| compound | space group | system | functional | remark | result |
|---|---|---|---|---|---|
| zincblende GeSi | - | Zr replacing Si, ordered structure, neutral charge state, off-center Zr | HSE06 | from a small supercell, whose images affect the defect strongly | on-site force constant of Zr (softest direction) 4.7 eV/Å²; on-site force constant of Zr (intermediate direction) 16.4 eV/Å²; on-site force constant of Zr (stiffest direction) 16.4 eV/Å² |
| the gas-phase dissociation WF3⁻ → WF2 + F⁻ | - | - | ωB97M-V//ωB97X-D3(BJ) | not checked against measurements; a ground state's spin is unsure | dissociation energy at 0 K 3.03 eV |
| Σ35 (513)[11-2] symmetric tilt grain boundary in fcc Al | - | - | r²SCAN + Landauer transport | this method missed its lab check | specific resistance 0.346 fΩ m²; mean electron reflection probability 32.7 %; Landauer conductance per area 0.9434 ×10¹⁵ S/m² |
| clean amorphous InGaZnO4 with adsorbed HfCl4 | - | molecularly adsorbed at 0.86 per nm² | r²SCAN+rVV10 | one small patch, and a learned potential made the glass | shortest bond from adsorbate Cl to surface In 2.58 Å; shortest bond from adsorbate Cl to surface Ga 2.58 Å; shortest bond from adsorbate Cl to surface Zn 2.30 Å; shortest bond from adsorbate Hf to surface O 2.00 Å; largest change in Hf-Cl bond length on adsorption 0.289 Å |
| NF3/Ge(100) adsorption system, bare p(2×2) substrate with buckled dimers | - | molecularly adsorbed at 0.78 per nm² | RPBE-D3//r²SCAN+rVV10 | the same calculation in r2SCAN+rVV10 missed its lab check; at best metastable, as a reacted form is lower in r2SCAN+rVV10 | adsorption energy (negative if bound) -0.05 eV |
| anatase TiO2 supercell of 8 formula units with 1 In substituting for Ti and 1 Cl for O | - | energetically preferred among sampled configurations, mechanically free, P1 structure | r²SCAN+rVV10 | not checked against measurements; functionals give different forms of the anatase cell | calculated band gap 2.87 eV |
| gas-phase reaction SnEt → Sn + Et | - | - | a collision-limit estimate on PBE0-D3(BJ) | not checked against measurements; spin-orbit coupling is treated only roughly | log10 of an upper bound on the high-pressure rate constant in s⁻¹ (200 °C) -2.9; log10 of an upper bound on the high-pressure rate constant in s⁻¹ (300 °C) 0.3; log10 of an upper bound on the high-pressure rate constant in s⁻¹ (400 °C) 2.6 |
| La-substituted wurtzite Al0.75Sc0.25N (8.33% cation-site substitution) | - | (0001) film, +3% biaxial strain, one Al32Sc12La4N48 SQS | r²SCAN+rVV10 | the same calculation in HSE06 missed its lab check | calculated band gap (counting any defect levels) 2.76 eV |
| gaseous ReO2F | - | name: fluorodioxorhenium | binary-encounter-Bethe (BEB) theory on Hartree-Fock orbitals with an ωB97M-V threshold | not checked against measurements; Hartree-Fock's electronic state may differ from DFT's | total electron-impact ionization cross section at 12 eV 0.152 Å²; total electron-impact ionization cross section at 15 eV 0.475 Å²; total electron-impact ionization cross section at 20 eV 1.61 Å²; total electron-impact ionization cross section at 30 eV 3.91 Å²; total electron-impact ionization cross section at 50 eV 6.18 Å²; total electron-impact ionization cross section at 70 eV 7.02 Å² |
| amorphous SnO2 with one added Li atom | - | E_F at midgap | PBEsol on r²SCAN geometries | not checked against measurements; a learned potential made the glass | most stable charge state 1 e |
| gas-phase reaction GeFCl3 → GeFCl2 + Cl | - | - | a collision-limit estimate on CCSD(T)//PBE0-D3(BJ) | not checked against measurements | log10 of an upper bound on the high-pressure rate constant in s⁻¹ (200 °C) -24.3; log10 of an upper bound on the high-pressure rate constant in s⁻¹ (300 °C) -17.0; log10 of an upper bound on the high-pressure rate constant in s⁻¹ (400 °C) -11.9 |
| tetragonal (P42/nmc) phase of HfO2 doped with Al on 6.25% of cation sites, with 1.56% of the O sites vacant for charge compensation | - | on a (001) polar-phase template at +2% epitaxial strain, in its own energetically favored orientation, one Hf30Al2O63 quasirandom configuration | r²SCAN+rVV10 | the tetragonal cell is distorted, and is tetragonal only on average | density 9.816 g/cm³; effective polar phonon frequency 241 cm-1 |
| the gas-phase dissociative electron attachment e⁻ + SiF3 → SiF2⁻ + F | - | - | B2GP-PLYP-D3(BJ)//ωB97X-D3(BJ) | not checked against measurements | thermochemical threshold energy at 0 K 4.24 eV |
| a-In-Zn-O (cation ratio In:Zn = 1:3) | - | O atom (neighbours Zn at 1.92 Å (which has 4 O), In at 2.09 Å (6 O), In at 2.15 Å (5 O)), no defects, quench #1, broadening = 1 eV, energy calibrated to expt. ZnO peak | r²SCAN with half a core hole | not checked against measurements; a learned potential made the glass | peak cross-section of the O K-edge absorption (1st of 3 peaks) 0.87 Mb; peak cross-section of the O K-edge absorption (2nd of 3 peaks) 0.81 Mb; peak cross-section of the O K-edge absorption (3rd of 3 peaks) 1.04 Mb |
| 3C-SiC | F-43m, no. 216 | complex formed by an interstitial H atom and P replacing Si, minimum-energy configuration at every charge state | DD-r²SCAN | the pair may not be bound; not checked against measurements | relaxation volume (charge +2, Fermi level at the valence band top) -0.1 Å³; relaxation volume (charge +2, Fermi level at the conduction band bottom) -0.7 Å³; slope of the formation energy with tensile biaxial strain in the (001) plane (charge +2, Fermi level at the valence band top, minimum over orientations) -8 meV/%; slope of the formation energy with tensile biaxial strain in the (001) plane (charge +2, Fermi level at the valence band top, maximum over orientations) 24 meV/%; slope of the formation energy with tensile strain under uniaxial stress along [110] (charge +2, Fermi level at the valence band top, minimum over orientations) -26 meV/%; slope of the formation energy with tensile strain under uniaxial stress along [110] (charge +2, Fermi level at the valence band top, maximum over orientations) 27 meV/% |
| Σ17 (410)[001] symmetric tilt grain boundary in diamond-structure carbon | - | - | PBEsol | from thin grains and few k-points, so it can be tenths of an eV off | highest occupied level relative to the bulk valence band maximum -0.38 eV; lowest empty level relative to the bulk conduction band minimum -0.79 eV |